rev-vdW-DF2 predicts that Ca3PdIn3Sn2 (P-62m) (remark: doubtful: it includes the strain energy of another functional's geometry) has a heat of formation of -0.59 eV atom⁻¹. PET-OMat-S (machine-learned potential) predicts that the (100) surface plane of BaMg5Pt2 (Immm) (10.8 Å film) has a specific surface energy of 0.74 J/m2. DFT-r2SCAN gives a Bi atom occupying a Ti lattice site in NiAs-type titanium monosulphide (1 in 18) a unit cell dimension a of 3.316 angstrom, a lattice parameter c of 6.489 angstrom, a mean dopant-site bond length (CN = 6) of 2.697 angstrom and a per-atom volume change ΔV/V_0 of 4.224 %. BLYP predicts that TiHfCN (P4/mmm) has a computed band gap of 0.00 eV.